Relaxed structures from a DFT study of randomly placed O atoms on N sites in Ta2N (P-3m1); 6.1 per 100 lattice sites, or 18% of the N sites

They can include metastable forms, forms that only their symmetry keeps from distorting, and reference structures, such as a clean host or a free molecule. Many lattices were held, and may come from another functional. Learned potentials proposed many of the starting structures, and made any amorphous part.

A periodic cell (54 N, 12 O and 132 Ta atoms), relaxed in PBEsol with the lattice free:
198
Lattice="6.1323 -5.3037 9.7521 9.1841 10.6068 0.0087 -7.6475 7.958 9.7423" pbc="T T T"
N 9.178 10.593 0.019
Ta 0 1.758 1.233
Ta 4.585 4.45 1.289
Ta 6.121 7.052 1.251
Ta 7.641 9.719 1.266
Ta 1.554 0.855 3.585
Ta -0.031 3.555 3.589
Ta 3.117 3.55 3.589
Ta 1.543 6.18 3.632
Ta 4.608 6.18 3.637
Ta 7.674 6.18 3.633
Ta 3.069 8.84 3.618
Ta 6.13 8.825 3.627
Ta 9.197 8.838 3.641
Ta 4.599 11.494 3.621
Ta 7.67 11.492 3.634
Ta 4.607 0.875 3.66
Ta 6.138 3.529 3.669
N 3.061 0.001 4.883
N 4.586 2.648 4.892
N -1.526 2.654 4.856
O 1.557 2.657 4.874
N 7.682 2.661 4.896
N 0.014 5.291 4.864
N 3.062 5.286 4.875
N 6.14 5.308 4.887
N 9.191 5.306 4.899
N 7.661 7.948 4.88
N 10.726 7.949 4.889
N 1.536 7.96 4.855
N 4.592 7.958 4.875
N 3.066 10.605 4.862
N 6.125 10.591 4.857
N 9.198 10.612 4.879
N 4.579 13.267 4.869
Ta 1.533 -0.881 6.112
Ta 4.613 -0.892 6.119
Ta -0.047 1.743 6.143
Ta 6.134 1.762 6.121
Ta -1.521 4.416 6.091
Ta 4.592 4.417 6.121
Ta 7.657 4.415 6.143
Ta 0.005 7.067 6.093
Ta 3.06 7.067 6.105
Ta 6.126 7.078 6.126
Ta 9.19 7.072 6.136
Ta 12.253 7.068 6.138
Ta 1.533 9.722 6.092
Ta 4.59 9.727 6.114
Ta 7.648 9.723 6.113
Ta 3.056 12.375 6.111
Ta 6.112 12.364 6.083
Ta 4.624 15.014 6.127
Ta 3.098 1.743 6.161
Ta 1.524 4.462 6.171
Ta -0.064 8.826 8.373
Ta 3.108 8.87 8.45
Ta 7.723 11.496 8.433
Ta -1.513 11.56 8.401
Ta 6.06 14.117 8.376
Ta 3.063 -1.804 8.464
Ta 6.124 -1.764 8.526
Ta 1.502 0.909 8.49
Ta 4.637 0.912 8.468
Ta 7.66 0.888 8.524
Ta 3.073 3.533 8.511
Ta 6.129 3.537 8.507
Ta 9.194 3.53 8.506
Ta 12.259 3.536 8.525
Ta 0.028 3.554 8.487
Ta 1.524 6.15 8.483
Ta -4.618 6.207 8.479
Ta -1.503 6.222 8.481
Ta 4.592 6.202 8.498
Ta 7.66 6.185 8.507
Ta 10.724 6.193 8.52
Ta 13.793 6.189 8.516
Ta -3.065 8.807 8.491
Ta 6.139 8.822 8.468
Ta 9.187 8.852 8.515
Ta 1.574 11.517 8.47
Ta 4.56 11.524 8.48
Ta 0.009 14.141 8.538
Ta 3.072 14.147 8.544
N 1.55 2.653 9.749
O -3.032 5.217 9.746
N -0.022 5.294 9.73
N 3.073 5.312 9.732
N 6.127 5.308 9.749
N 7.648 7.949 9.745
N -1.51 7.999 9.738
O 1.507 8.041 9.721
N 4.605 7.968 9.731
O -0.024 10.55 9.745
N 3.033 10.593 9.739
O 6.121 10.642 9.744
N 9.18 10.614 9.749
N 7.664 -2.652 9.761
N 4.588 -2.641 9.752
O 3.089 -0.001 9.751
N 6.116 -0.001 9.759
N 9.196 0.009 9.764
N 4.591 2.646 9.759
O -1.608 2.7 9.755
N 7.66 2.663 9.76
N 10.724 2.659 9.763
N 9.191 5.293 9.752
N 12.255 5.302 9.76
N -4.596 7.946 9.751
N 10.722 7.966 9.759
O -2.943 10.613 9.756
N -1.527 13.229 9.757
N 1.522 13.251 9.764
N 4.634 13.281 9.766
N 0.006 15.918 9.767
N 3.073 15.914 9.77
Ta 4.641 -0.91 11.049
Ta 7.666 -0.888 10.992
Ta 0.028 1.759 10.987
Ta 3.051 1.809 11.042
Ta 6.12 1.764 10.997
Ta 9.19 1.771 11.006
Ta 1.527 4.43 10.954
Ta 4.593 4.428 10.983
Ta 7.656 4.429 11.004
Ta 10.719 4.421 11.009
Ta -6.112 7.067 11.002
Ta -3.045 7.119 11.002
Ta -0.037 7.055 10.978
Ta 3.077 7.063 10.991
Ta 6.107 7.078 10.996
Ta 9.179 7.071 10.984
Ta 12.248 7.08 10.999
Ta -4.615 9.702 11.006
Ta 4.524 9.692 11.009
Ta 7.676 9.711 10.99
Ta 10.672 9.716 11.021
Ta -0.002 12.394 11.039
Ta 3.064 12.365 10.981
Ta 1.533 15.021 11.004
Ta -1.473 4.457 11.091
Ta -1.526 9.657 11.113
Ta 1.567 9.752 11.093
Ta 6.062 12.385 11.083
Ta 4.558 15.012 11.056
Ta 1.563 6.261 13.24
Ta 3.077 3.504 13.337
Ta 6.143 8.82 13.344
Ta 9.209 8.815 13.32
Ta 7.691 11.567 13.294
Ta 3.066 -1.76 13.379
Ta 1.572 0.917 13.365
Ta 4.607 0.887 13.387
Ta 0.013 3.496 13.382
Ta 6.139 3.544 13.369
Ta -4.566 6.19 13.388
Ta -1.539 6.194 13.356
Ta 4.641 6.215 13.352
Ta 7.671 6.209 13.379
Ta 0.021 8.837 13.422
Ta 3.091 8.849 13.41
Ta 1.564 11.499 13.398
Ta 4.595 11.506 13.376
Ta 3.084 14.143 13.386
Ta 6.137 14.141 13.43
N 3.071 -0.001 14.616
N -1.526 2.629 14.641
N 1.563 2.675 14.626
N 4.608 2.656 14.614
N -3.041 5.308 14.638
O 0.102 5.345 14.614
O 2.958 5.314 14.607
N 6.142 5.304 14.602
N -1.497 7.934 14.636
N 1.545 7.915 14.633
N 4.618 7.961 14.621
N 7.679 8.002 14.619
N 3.079 10.617 14.64
O 6.223 10.603 14.643
O 9.088 10.577 14.642
N 4.599 13.25 14.643
Ta 4.638 4.403 15.849
Ta 6.133 7.071 15.839
Ta 0.02 1.799 15.888
Ta 3.076 1.771 15.851
Ta -1.547 4.388 15.893
Ta 0.033 7.098 15.945
Ta 3.09 7.096 15.892
Ta 1.544 9.708 15.873
Ta 4.568 9.701 15.904
Ta 3.077 12.37 15.887
Ta 6.137 12.403 15.924
Ta 1.539 4.354 15.975
Ta 7.655 9.654 16.01
Ta 0.019 3.54 18.274
Ta 1.521 6.211 18.267
Ta 3.085 8.84 18.266
Ta 7.674 11.494 18.282

A periodic cell (54 N, 12 O and 132 Ta atoms), relaxed in PBEsol with the lattice free:
198
Lattice="10.717 7.9533 -0.024 -4.6114 7.9487 9.7428 7.6448 -7.9692 9.7403" pbc="T T T"
N 10.716 7.952 -0.025
Ta 9.184 7.074 1.211
Ta 3.039 1.751 1.265
Ta 4.606 4.45 1.28
Ta 7.673 4.465 1.28
Ta 9.205 8.862 3.548
Ta 3.06 -1.772 3.611
Ta 1.52 0.888 3.624
Ta 4.571 0.88 3.639
Ta 7.596 0.888 3.605
Ta -0.013 3.54 3.636
Ta 3.046 3.49 3.599
Ta 9.165 3.522 3.623
Ta 7.628 6.141 3.573
Ta 4.601 6.2 3.589
Ta 10.703 6.189 3.597
Ta 6.099 3.535 3.655
N 10.708 2.603 4.834
N 9.164 5.319 4.834
N 12.25 5.307 4.825
O 7.647 7.976 4.849
N 10.687 7.952 4.831
N 9.162 10.594 4.844
N 4.595 -2.651 4.863
N 3.054 -0.014 4.869
N 6.111 -0.017 4.867
N 7.647 2.638 4.867
N 1.519 2.667 4.874
N 4.574 2.652 4.875
N 0.011 5.324 4.871
N 6.108 5.314 4.86
O 3.005 5.352 4.862
N 4.572 7.948 4.855
Ta 10.707 4.415 6.037
Ta 6.13 -3.533 6.112
Ta 4.591 -0.886 6.119
Ta 7.634 -0.898 6.126
Ta -0.014 1.766 6.094
Ta 3.045 1.771 6.098
Ta 6.117 1.761 6.093
Ta 9.184 1.815 6.132
Ta 12.246 1.819 6.114
Ta -1.529 4.425 6.103
Ta 4.609 4.409 6.12
Ta 7.648 4.426 6.085
Ta 13.777 4.425 6.069
Ta 6.082 7.049 6.131
Ta 9.212 7.047 6.123
Ta 12.237 7.069 6.064
Ta 4.593 9.727 6.087
Ta 7.657 9.763 6.145
Ta 1.494 4.418 6.158
Ta -0.03 7.062 6.16
Ta 3.103 7.129 6.21
Ta 6.139 3.533 8.437
Ta 9.14 3.518 8.447
Ta 12.269 3.471 8.371
Ta 10.654 6.122 8.358
Ta 7.637 -4.44 8.493
Ta 3.062 -1.77 8.467
Ta 6.106 -1.783 8.493
Ta 9.165 -1.802 8.515
Ta 12.239 -1.814 8.521
Ta 4.559 0.817 8.466
Ta 10.695 0.806 8.485
Ta 1.551 0.887 8.466
Ta 7.632 0.862 8.49
Ta 13.761 0.861 8.49
Ta 16.83 0.869 8.475
Ta -0.009 3.516 8.497
Ta 3.015 3.533 8.458
Ta 15.285 3.529 8.474
Ta -1.547 6.166 8.497
Ta 1.517 6.172 8.536
Ta 4.581 6.158 8.505
Ta 7.646 6.163 8.496
Ta -0.023 8.783 8.465
Ta 3.046 8.777 8.47
Ta 6.109 8.824 8.493
Ta 9.149 8.845 8.454
Ta 4.598 11.486 8.457
Ta 7.643 11.48 8.473
Ta 6.107 14.125 8.482
N 6.108 -5.312 9.739
N 9.177 -5.33 9.739
N 4.572 -2.671 9.741
N 7.625 -2.677 9.743
N 10.711 -2.696 9.738
N 13.784 -2.722 9.728
N 3.031 -0.031 9.739
N 6.1 -0.004 9.735
N 9.158 -0.013 9.732
N 12.24 -0.016 9.727
N 15.3 -0.018 9.71
N 1.52 2.637 9.74
O 4.587 2.633 9.74
N 7.633 2.623 9.725
O 10.729 2.715 9.735
N 13.745 2.653 9.714
N -0.025 5.282 9.747
N 6.11 5.262 9.724
N 9.213 5.286 9.717
O 12.186 5.295 9.711
N -1.541 7.936 9.742
N 4.583 7.942 9.72
N 7.654 7.942 9.708
O 10.736 7.872 9.695
N 1.515 7.977 9.744
O 0.053 10.598 9.748
O 2.958 10.631 9.73
N 6.12 10.605 9.718
N 9.18 10.598 9.714
N 4.576 13.239 9.722
N 7.642 13.246 9.727
N 3.061 5.267 9.751
Ta 10.707 -0.899 10.942
Ta 15.285 1.755 10.949
Ta 7.658 4.397 10.949
Ta 6.127 7.053 10.934
Ta 7.66 9.704 10.942
Ta 7.638 -6.204 10.982
Ta 9.175 -3.565 10.961
Ta 6.1 -3.55 10.992
Ta 4.576 -0.898 10.972
Ta 7.642 -0.899 10.964
Ta 13.768 -0.904 10.95
Ta 3.003 1.719 11.009
Ta 6.157 1.733 11.02
Ta 9.161 1.743 10.992
Ta 12.269 1.732 10.995
Ta -1.539 4.402 10.995
Ta 1.525 4.395 10.981
Ta 13.78 4.393 10.989
Ta 4.594 4.454 11.023
Ta 9.151 7.041 10.984
Ta -3.073 7.067 10.987
Ta -0.006 7.067 10.975
Ta 3.059 7.065 10.961
Ta 4.631 9.695 10.974
Ta 10.702 9.726 10.985
Ta 6.109 12.364 10.965
Ta 10.673 4.454 11.076
Ta 12.276 7.086 11.051
Ta 1.559 9.655 11.098
Ta 9.112 -1.824 13.244
Ta 6.072 8.882 13.225
Ta 4.578 0.84 13.34
Ta 7.599 0.906 13.343
Ta 10.712 0.886 13.333
Ta 13.706 0.879 13.313
Ta 3.009 3.534 13.344
Ta 15.284 3.517 13.344
Ta 6.133 3.553 13.347
Ta 4.558 6.129 13.323
Ta 7.622 6.137 13.299
Ta 9.192 8.846 13.322
Ta 6.104 -1.771 13.374
Ta 1.52 0.877 13.396
Ta -0.02 3.516 13.368
Ta 9.162 3.521 13.381
Ta 12.228 3.523 13.372
Ta 1.511 6.17 13.362
Ta 10.689 6.186 13.385
Ta 13.766 6.18 13.362
Ta 7.624 11.471 13.353
N 4.576 -2.671 14.614
O 9.197 -0.11 14.591
N 3.051 -0.004 14.623
N 6.111 -0.009 14.619
N 1.517 2.648 14.623
O 4.57 2.638 14.631
N 7.62 2.646 14.606
N 10.706 2.643 14.596
N 13.775 2.63 14.595
N 3.041 5.288 14.61
N 6.096 5.344 14.602
N 9.154 5.322 14.594
N 12.242 5.297 14.599
O 4.654 7.945 14.598
O 7.574 7.924 14.579
N 10.684 7.955 14.603
N 9.165 10.598 14.584
Ta 9.17 1.811 15.835
Ta 7.63 4.436 15.812
Ta 10.698 4.42 15.818
Ta 13.761 4.406 15.847
Ta 12.229 7.062 15.843
Ta 10.691 9.717 15.83
Ta 4.576 -0.897 15.857
Ta 3.01 1.739 15.901
Ta 6.151 1.738 15.881
Ta 4.589 4.469 15.88
Ta 9.193 7.062 15.885
Ta 6.109 7.046 15.963
Ta 9.144 3.53 18.101
Ta 6.056 3.516 18.204
Ta 10.682 6.148 18.226
Ta 4.57 0.854 18.254

A periodic cell (54 N, 12 O and 132 Ta atoms), relaxed in PBEsol with the lattice free:
198
Lattice="-6.1199 5.3012 9.7319 -10.7215 -7.9641 -4.8666 3.0609 -10.6217 9.7429" pbc="T T T"
Ta -10.767 -9.703 -1.307
Ta -7.699 -4.405 -1.282
Ta -4.57 -4.408 -1.265
Ta -12.256 -7.076 -1.234
Ta -9.176 -7.086 -1.239
O -9.25 -10.618 -0.009
N -10.714 -7.977 -0.006
N -7.636 -7.957 -0.003
N -12.26 -5.304 0
N -9.182 -5.32 -0.003
O -6.107 -5.335 0.011
N -4.595 -2.636 0.003
N -0.003 -0.005 0.004
Ta -7.656 -11.524 1.241
Ta -10.713 -6.202 1.24
Ta -9.179 -3.551 1.22
Ta -3.069 -3.543 1.238
Ta -6.203 -8.862 1.338
Ta -9.172 -8.816 1.269
Ta -7.68 -6.222 1.276
Ta -4.547 -6.213 1.312
Ta -6.117 -3.503 1.271
Ta -4.584 -0.936 1.346
Ta -1.497 -0.905 1.264
Ta -7.667 -15.079 3.584
Ta -9.212 -12.358 3.574
Ta -6.097 -12.38 3.619
Ta -10.725 -9.739 3.64
Ta -12.257 -7.097 3.618
Ta -9.192 -7.087 3.626
Ta -3.065 -7.081 3.636
Ta -10.724 -4.468 3.591
Ta -13.784 -4.43 3.628
Ta -7.662 -4.425 3.626
Ta -4.59 -4.435 3.633
Ta -1.522 -4.423 3.622
Ta -6.115 -1.773 3.642
Ta -3.063 -1.771 3.641
Ta -9.134 -1.745 3.569
Ta -4.592 0.885 3.646
Ta -7.662 -9.742 3.66
Ta -4.595 -9.737 3.669
Ta -6.13 -7.083 3.651
N -12.254 -5.332 4.848
O -10.705 -2.644 4.844
N -9.182 -15.929 4.877
N -6.145 -15.916 4.878
N -10.692 -13.268 4.862
O -7.692 -13.294 4.884
N -4.602 -13.274 4.886
N -9.193 -10.634 4.882
N -6.133 -10.631 4.889
N -3.068 -10.624 4.889
N -10.724 -7.983 4.87
N -7.662 -7.968 4.876
N -4.595 -7.965 4.881
N -1.532 -7.96 4.877
N -9.18 -5.321 4.857
N -6.126 -5.31 4.866
N -3.051 -5.314 4.867
N 0.003 -5.294 4.864
N -13.798 -2.658 4.856
N -4.587 -2.662 4.867
N -1.495 -2.659 4.864
N -7.649 -2.649 4.855
N -9.191 -0.011 4.863
N -6.127 -0.001 4.877
N -3.055 -0.006 4.878
Ta -7.662 -16.821 6.117
Ta -10.721 -11.513 6.103
Ta -4.604 -11.511 6.122
Ta -1.529 -11.509 6.103
Ta -12.258 -8.853 6.122
Ta -9.187 -8.857 6.119
Ta -6.12 -8.855 6.124
Ta 0.004 -8.851 6.105
Ta -3.06 -8.846 6.113
Ta -13.785 -6.204 6.099
Ta -10.719 -6.206 6.07
Ta -7.648 -6.204 6.107
Ta -4.588 -6.196 6.099
Ta -1.526 -6.194 6.12
Ta 1.536 -6.188 6.101
Ta -15.306 -3.558 6.107
Ta -12.291 -3.571 6.08
Ta -9.135 -3.568 6.096
Ta -6.121 -3.544 6.094
Ta -3.049 -3.541 6.092
Ta -13.77 -0.902 6.087
Ta -10.711 -0.857 6.141
Ta -7.66 -0.895 6.109
Ta -4.59 -0.889 6.107
Ta -1.521 -0.898 6.111
Ta -6.121 1.765 6.119
Ta -3.054 1.768 6.109
Ta -9.234 -14.193 6.157
Ta -6.085 -14.189 6.164
Ta -7.665 -11.479 6.159
Ta -0.029 -3.568 6.16
Ta -10.7 -4.366 8.282
Ta -12.294 -12.377 8.445
Ta -1.535 -9.677 8.392
Ta -15.295 -7.13 8.446
Ta -4.559 -4.443 8.38
Ta -12.284 -1.792 8.42
Ta -10.733 -15.089 8.461
Ta -7.667 -15.043 8.514
Ta -9.155 -12.372 8.461
Ta -6.12 -12.382 8.524
Ta -3.062 -12.434 8.469
Ta -0.005 -12.434 8.469
Ta -13.776 -9.744 8.503
Ta -10.716 -9.732 8.504
Ta -7.653 -9.735 8.5
Ta -4.623 -9.708 8.476
Ta 1.551 -9.718 8.479
Ta -12.256 -7.091 8.486
Ta -9.178 -7.101 8.471
Ta -6.136 -7.109 8.473
Ta -3.071 -7.074 8.51
Ta 0.002 -7.082 8.51
Ta -13.756 -4.412 8.478
Ta -7.683 -4.404 8.482
Ta -1.54 -4.428 8.52
Ta -9.159 -1.758 8.495
Ta -6.172 -1.764 8.451
Ta -3.038 -1.76 8.466
Ta -7.66 0.872 8.496
Ta -4.596 0.868 8.493
Ta -6.129 3.535 8.492
O -10.719 -13.269 9.74
N -7.67 -13.279 9.738
N -4.581 -13.288 9.741
N -12.236 -10.648 9.736
N -9.192 -10.628 9.739
N -6.114 -10.612 9.748
O -2.997 -10.618 9.737
O -0.072 -10.619 9.739
N -13.785 -7.979 9.725
N -7.655 -7.964 9.743
N -4.595 -7.962 9.745
N -1.531 -7.995 9.737
N -10.712 -7.949 9.731
O -9.39 -5.275 9.722
O -6.053 -5.292 9.744
N -3.112 -5.291 9.739
O -12.021 -5.239 9.705
N -7.635 -2.665 9.739
O -4.637 -2.712 9.74
N -1.54 -2.651 9.743
N -9.196 -0.006 9.742
N -6.119 -0.02 9.731
N -3.064 -0.014 9.74
N -7.655 2.645 9.734
N -4.595 2.645 9.722
O -10.75 -2.747 9.766
Ta -1.535 -6.201 10.948
Ta -9.144 -14.187 11.019
Ta -10.71 -11.471 11.034
Ta -7.655 -11.514 10.966
Ta -4.623 -11.534 11.013
Ta -12.251 -8.86 10.959
Ta -9.182 -8.844 10.976
Ta -6.119 -8.849 10.98
Ta -3.056 -8.82 11.021
Ta 0.001 -8.815 11.02
Ta -7.666 -6.213 11.007
Ta -4.547 -6.226 11.036
Ta -9.132 -3.56 11.041
Ta -3.027 -3.563 11.021
Ta -7.653 -0.904 10.971
Ta -4.593 -0.862 11.011
Ta -6.125 1.752 10.962
Ta -10.75 -6.275 11.103
Ta -6.189 -3.542 11.079
Ta -9.231 -12.378 13.333
Ta -12.264 -12.392 13.38
Ta -10.726 -9.738 13.373
Ta -7.658 -9.747 13.362
Ta -4.591 -9.735 13.372
Ta -9.175 -7.092 13.388
Ta -6.133 -7.08 13.36
Ta -3.054 -7.087 13.373
Ta -7.653 -4.43 13.394
Ta -4.593 -4.432 13.389
Ta -6.121 -1.778 13.377
N -9.178 -10.635 14.602
N -7.64 -7.983 14.609
N -4.594 -7.967 14.606
N -1.529 -7.969 14.616
N -6.118 -5.325 14.613
N -3.047 -5.319 14.61
N -4.581 -2.657 14.613
Ta -9.178 -8.861 15.84
Ta -6.119 -8.862 15.85
Ta -4.586 -6.204 15.847
Ta -3.051 -3.549 15.85
Ta -1.555 -6.221 15.888
